DFT results

[DFT-PBEsol] Ta3Mo (Immm, No. 71), at 8 gigapascals: DOS near EF (about ±0.2 eV) = 0.893 states/eV per atom, average Fermi velocity = 5.023 10⁵ m/s
[DFT-r2SCAN] CrRb2Br4 (I4/mmm, No. 139), with the lattice vectors of Rb2CrCl4: DOS near EF (about ±0.2 eV) = 0.126 states/eV per atom, spin polarisation of the electronic states near the Fermi level = 100 %, maximum local spin moment = 3.674 Bohr magnetons